Calculated properties

When amorphous Ga30As5S65 is calculated with r²SCAN, the static dielectric constant is 8.856.

When Sb incorporated on the Ge sublattice (Sb(Ge)) in MgGe2O5 in P-1, No. 2 (site 1b at 0 0 0.5, in the growth that favours it most) is calculated with r2SCAN with HSE06 band edges, the formation energy with Fermi level in mid gap is -0.18 eV.

When La2AuGa10 in I4/mmm, No. 139 is calculated with r²SCAN, the quadrupole coupling size (Au) is 57.9 MHz and the highest NQR line (Au) is 28.9 MHz.

We ran r²SCAN on recoil-free γ-ray resonance absorption by gold-197 in Ba5Au2Zn5 in C2/m, No. 12 and found that its quadrupole splitting (Au) is 2.81 mm/s, its field gradient Vzz (Au) is 25.5 ×10²¹ V/m² and its field gradient's asymmetry (Au) is 0.48.

We ran r²SCAN on Sc2Ni3PtSi4 in P-4m2, No. 115 and found that its field gradient Vzz (Pt) is -7.62 ×10²¹ V/m² and its field gradient's asymmetry (Pt) is 0.00.

When PtSn2/InGaAs2(001) is calculated with r²SCAN, the interface energy is 0.91 J/m².

We ran r²SCAN on CeSnOS2 in P4/nmm and found that its reflectance (450 nm) is 31 %, its reflectance (550 nm) is 30 %, its reflectance (633 nm) is 23 % and its reflectance (650 nm) is 22 %.

We ran r²SCAN on La4NiCu3 in Pmm2, No. 25 and found that its site moments (Ni) is 0.07 μB.

When Sr2CaPN in P4/mmm is calculated with HSE06 with spin–orbit coupling, the undoped conductivity over relaxation time (a, 600 K) is 0.00013 ×10¹⁸ per Ω m s, the undoped conductivity over relaxation time (a, 900 K) is 0.0072 ×10¹⁸ per Ω m s, the undoped conductivity over relaxation time (c, 600 K) is 6.5e-05 ×10¹⁸ per Ω m s and the undoped conductivity over relaxation time (c, 900 K) is 0.0041 ×10¹⁸ per Ω m s.

When Cs2Hg2SnCl4 in I4/mmm, No. 139 is calculated with r2SCAN+rVV10, the field gradient Vzz (Hg) is -37.9 ×10²¹ V/m² and the field gradient's asymmetry (Hg) is 0.00.

We ran r²SCAN on CrAs2F in P-1, No. 2 and found that its energy of formation is -0.99 eV per atom.

We ran r²SCAN on recoil-free γ-ray resonance absorption by iridium-193 in K2Ir(NH3)Cl5 in Pnma, No. 62 and found that its quadrupole splitting (Ir) is -1.97 mm/s, its field gradient Vzz (Ir) is -12.8 ×10²¹ V/m² and its field gradient's asymmetry (Ir) is 0.09.

We ran HSE06 with spin–orbit coupling on an In0.125Al0.6875Ga0.1875N/AlN heterostructure, coherently strained to (0001)-oriented AlN (remark: this method failed a lab check: barrier for holes) and found that its hole barrier from the first layer into the second is 0.409 eV.

When recoil-free γ-ray resonance absorption by iridium-193 in Mg3WIr4 in P4/mmm, No. 123 is calculated with r²SCAN, the quadrupole splitting (Ir) is 0.37 mm/s, the field gradient Vzz (Ir) is 2.38 ×10²¹ V/m² and the field gradient's asymmetry (Ir) is 0.28.

We ran r2SCAN+rVV10 on Zn(0001)/TiO2-terminated cubic perovskite-structured SrTiO3(001) (remark: this method failed a lab check: a work of adhesion's change between two substrates) and found that its contact angle is 88 degrees.

We ran r2SCAN with HSE06 band edges on Cr on Al's site in Ba3Al4O9 in P-1 (site 2i at 0.26 0.72 0.43, in the growth that favours it most) and found that its formation energy with Fermi level in mid gap is 0.49 eV.

We ran r²SCAN on Ga5As3S3 in Pmm2, No. 25 and found that its rms displacement at 298 K (Ga, a) is 0.099 Å, its rms displacement at 298 K (Ga, b) is 0.095 Å, its rms displacement at 298 K (Ga, c) is 0.101 Å, its rms displacement at 298 K (As, a) is 0.089 Å, its rms displacement at 298 K (As, b) is 0.089 Å and its rms displacement at 298 K (As, c) is 0.091 Å.

When R3m NiS(11-20) on F-43m SiC(110) is calculated with r2SCAN+rVV10, the shortest distance across is 1.87 Å and the interface dipole is 0.37 eV.

We ran HSE06 with spin–orbit coupling on Ba4BiSbO in I4mm and found that its undoped Seebeck coefficient (300 K) is 3 μV/K.

When a vacancy–C defect pair (Vac(N)–C(N)) in h-BN in P63/mmc, No. 194 is calculated with HSE, the net spin moment (charge +1) is 1 μB.

When an AlGa3N4(010) [wurtzite (11-20)]/Cu3VS4(100) stack is calculated with r2SCAN+rVV10, the work of separation is 0.99 J/m² and the interface dipole is 0.18 eV.

When a Sb vacancy defect (Vac(Sb)) in InGaAlSb3 in Imm2, No. 44 (site 2b at 0 0.5 0.91) is calculated with HSE, the transition level above valence band (+1/-1) is 0.48 eV and the transition level below conduction band (+1/-1) is 0.47 eV.

We ran r2SCAN with spin–orbit coupling on GaGeSe in R-3m, No. 166 (remark: The undoped crystal's own electrons and holes change the coefficient by 10 μV/K or more up to 10¹⁸ per cm³ at 900 K, and the second set's often at heavier doping and lower temperature too. Those values hang on the gap, and on giving electrons and holes the same relaxation time. r2SCAN usually makes a gap too narrow. HSE06 gives these bands a gap of 0.98 eV) and found that its undoped Seebeck coefficient (a, 300 K) is -740 μV/K.

We ran r2SCAN with spin–orbit coupling on CoNi5 in C2/m, No. 12 and found that its orbital moments (spins along [1 0 0.53], Co) is 0.093 μB and its orbital moments (spins along [−0.01 0 1], Co) is 0.079 μB.

We ran r2SCAN+rVV10 on Rb2TcS3 in C2/m, No. 12 and found that its electron mass (at 9° from [101]) is 0.69 m_e, its electron mass (at 12° from [10−1]) is 5.7 m_e and its electron mass (along b) is 7.3 m_e.

We ran r2SCAN+rVV10 on AuScSnSe3 in Pnma, No. 62 and found that its field gradient Vzz (Au) is -33.5 ×10²¹ V/m², its field gradient's asymmetry (Au) is 0.15, its quadrupole coupling size (Au) is 444 MHz and its highest NQR line (Au) is 223 MHz.

We ran r²SCAN on IrPtZnAl in P4mm, No. 99 and found that its field gradient Vzz (Ir) is -1.26 ×10²¹ V/m², its field gradient's asymmetry (Ir) is 0.00, its quadrupole coupling size (Ir) is 24.9 MHz, its highest NQR line (Ir) is 12.4 MHz, its field gradient Vzz (Pt) is -9.61 ×10²¹ V/m² and its field gradient's asymmetry (Pt) is 0.00.

We ran r²SCAN on WCrCoIr in Pmmm, No. 47 and found that its field gradient Vzz (W) is 4.89 ×10²¹ V/m², its field gradient's asymmetry (W) is 0.27 and its field gradient's asymmetry (Cr) is 0.27.

We ran r²SCAN on recoil-free γ-ray resonance absorption by iridium-193 in Sc2MgIr in P4/mmm, No. 123 and found that its quadrupole splitting (Ir) is -1.09 mm/s, its field gradient Vzz (Ir) is -7.07 ×10²¹ V/m² and its field gradient's asymmetry (Ir) is 0.00.

We ran r²SCAN on Ta3C in R-3m, No. 166 and found that its lowest plasmon is 19.72 eV.

We ran r²SCAN on recoil-free γ-ray resonance absorption by gold-197 in La5CoAu2 in Pbam, No. 55 and found that its quadrupole splitting (Au) is 3.05 mm/s, its field gradient Vzz (Au) is 27.2 ×10²¹ V/m² and its field gradient's asymmetry (Au) is 0.60.

When Mg4MnSe5 in I-4 is calculated with r2SCAN with spin–orbit coupling, the orbital moments (spins along [−0.31 1 0.70], Mn) is 0.011 μB and the orbital moments (spins along [1 0.26 0.17], Mn) is 0.011 μB.